Simulation summary

clean α-Al2O3(0001), surface Al atom (bonded to 6 O; 0.7 Å below the adsorbate-free surface's top heavy atom) beside reacted SiMeCl3 (split into CH3Cl2Si (on Al and O) and Cl (on Al)), coverage 0.73 per nm² by r2SCAN ΔSCF on r2SCAN+rVV10 geometries (remark: its lab check passed, but had no case like this; other products may be lower) => core-level Al 2p3/2 binding-energy shift (relative to the substrate's own line) 0.14 eV, initial-state part of the Al 2p3/2 shift (relative to the substrate's own line) 0.04 eV, final-state (screening) part of the Al 2p3/2 shift (relative to the substrate's own line) 0.10 eV